DFT results

crystal  symmetry  case  functional  energy given off on taking up O2 [eV per molecule]  mass that the first step takes up as O2 [%]
Cs5GdO4  P-1  species: O2  DFT-r2SCAN  2.43  3.6